With r2SCAN, we obtain for Zr2Ir3Si5 (space group Ibam, #72) a V_zz(Zr) of -6.56 ×10²¹ V/m², an EFG asymmetry (Zr) of 0.50, a Zr quadrupolar coupling constant C_Q (absolute value) of 27.9 MHz and a frequency of the uppermost Zr NQR line of 8.01 MHz.

With HSE06, we obtain for CAS2 (space group P-3c1, #165) a calculated band gap of 6.6 eV.

Calculations on CuPd2F6 (space group C2/c, #15) with r2SCAN+U+rVV10 yield a net spin moment of 0.0 μB/atom.

Calculations on Ba5LaS6 (space group C2/m, #12) with r2SCAN+rVV10 yield a B_0 of 52 GPa.

Calculations on C16H15N3O5 (space group P-1, #2) with r2SCAN+rVV10 yield a ΔE_hull of 320 meV/atom, a cohesive energy per atom of 4.97 eV/atom and a mass density of 1.49 g/cm^3.

With r2SCAN, we obtain for Sc6Te2S (space group C2/m) an elastic constant C44 of 57.3 GPa, an elastic constant C55 of 38.7 GPa, an elastic constant C66 of 65.0 GPa, an elastic constant C15 of -7.9 GPa, an elastic constant C25 of -2.3 GPa and an elastic constant C35 of 8.4 GPa.

Calculations on La3In5O12 (space group Ia-3d, #230) with r2SCAN yield a La 5d orbital occupancy per atom of 1.1, a band center ε_5d − E_VBM of occupied La states of -2.05 eV, a La 4f orbital occupancy per atom of 0.2, a band center ε_4f − E_VBM of occupied La states of -1.11 eV, an In 5s orbital occupancy per atom of 0.6 and a band center ε_5s − E_VBM of occupied In states of -4.21 eV.

Calculations on Ba3Al2Sn3 (space group Cmcm) with r2SCAN yield a mean atoms-in-molecules (AIM) basin volume for Ba of 31.1 Å³, a mean atoms-in-molecules (AIM) basin volume for Al of 20.3 Å³ and a mean atoms-in-molecules (AIM) basin volume for Sn of 43.7 Å³.

With r2SCAN, we obtain for Sr2PtP3 (space group Fmmm, #69) an unscreened intraband plasma energy of 3.20 eV, a lowest principal unscreened plasma frequency of 1.60 eV, a lowest plasmon excitation energy of 13.66 eV, a percentage of solar radiation absorbed by an opaque slab of 59 %, a T_lum (film thickness 10 nm) of 32 % and a width of the hyperbolic frequency range of 0.12 eV.

With r2SCAN, we obtain for Au2AgSn (space group Pmmn, #59) a perceptual lightness L* of 87, a redness (a*) of -1, a b* coordinate in CIELAB colour space of 0.00 and a CIE 1976 a,b chroma of 1.

Calculations on La2MgBi5 (space group Cmmm, #65) with r2SCAN+rVV10 yield a V_zz(La) of 0.92 ×10²¹ V/m², an EFG asymmetry (La) of 0.98, a La quadrupolar coupling constant C_Q (absolute value) of 4.60 MHz, a frequency of the uppermost La NQR line of 0.883 MHz, a V_zz(Mg) of 0.71 ×10²¹ V/m² and an EFG asymmetry (Mg) of 0.94.

With r2SCAN+rVV10 shifted to the HSE06 gap, we obtain for ErHBr2 (space group R3m, #160) (remark: 4f levels left out) an optical absorption edge at 1 μm⁻¹ (direct transitions only) of 4.84 eV, a calculated absorption threshold measured from the band-gap energy of 0.18 eV, an optical absorption edge at 10 μm⁻¹ (direct transitions only) of 4.99 eV, an α at 589 nm (direct transitions only) of 0.00 per μm and a theoretical maximum power conversion efficiency of a 0.5 μm thick solar cell from direct absorption of 0.0 %.

Calculations on MgVCo2 (space group P4/mmm, #123) with r2SCAN yield a ⟨q_Bader⟩(Mg) of 1.55 e, a ⟨q_Bader⟩(V) of 0.96 e and a ⟨q_Bader⟩(Co) of -1.26 e.

With r2SCAN, we obtain for Pd6InSb2 (space group P-62m, #189) a ΔH_f of -0.5 eV/atom.

Calculations on C16H28Cl6MnN4 (space group P-1, #2) with r2SCAN+rVV10 yield a shear modulus of 8.6 GPa, a Young's modulus E of 22.8 GPa, a Poisson ratio (ν) of 0.32, a mass density of 1.62 g/cm^3, a bulk modulus of 19.2 GPa and a universal anisotropic index of 1.5.

With r2SCAN+rVV10, we obtain for In2SiF8 (space group C2/m, #12) a cell volume per atom of 14 Å³/atom.